{"formula": "GaCuSSe", "sg": "Cc, #9", "xc": "DFT-PBEsol", "average volume per atom [Å³/atom]": 19.8}
{"formula": "Al₄Ga₄N₄AsP₃", "sg": "R3m, #160", "xc": "DFT-PBE", "density of electronic states g(E) within roughly 0.4 eV on either side of the Fermi level [states/eV per atom]": 0.090, "mixing energy relative to GaAlNP and GaAlNAs in the R3m structure [meV/atom]": 3.959}